{"formula": "Ba5Ga2Al3Sn", "sg": "P-6m2", "case": "(10-11) surface, ending in Ga over Ba", "xc": "r²SCAN", "electron work function [eV]": 2.39}
{"formula": "hafnium oxide (HfO₂)", "sg": "Pca2₁, no. 29", "case": "missing Hf atom paired with F on the O site (VHf–FO)", "xc": "r²SCAN", "remark": "F_O–v_Hf can rearrange into a lower defect; v_Hf can rearrange into a lower defect", "binding energy of the complex ((F(O)–v(Hf))′ from F(O)• + v(Hf)′′, energy released on pairing) [eV]": 1.14}
{"formula": "barium rhodium iridium oxide (BaRhIrO₆)", "sg": "P312, no. 149", "case": "(101̄0) facet, top layer BaO₂, then Ir", "xc": "r²SCAN", "electron work function [eV]": 3.61}
{"formula": "Si₂(CN₂)N₂", "sg": "Aea2, no. 41", "case": "B on the Si site (BSi)", "xc": "r2SCAN with HSE06 band edges", "remark": "further charges may be stable", "acceptor level (-1/0) above E_v [eV]": 1.77, "acceptor level (-1/0) below E_c [eV]": 4.00}